Calculated properties

Stillinger-Weber (force field) predicts that Cd4ZnHgS4Se2 (Cm) has an average volume per atom of 25.0 A^3/atom.